DFT results

Task: estimate the hybrid DFT (HSE06) result for ferruccite (NaBF4) (Cmcm) (at 4.5 GPa).
Answer: calculated E_g (direct) 11.22 eV

Q: What does DFT (PBEsol) give for the lutetium hafnium tantalum oxide LuHfTaO6 (P42nm)?
A: The static dielectric constant κ is 29.9.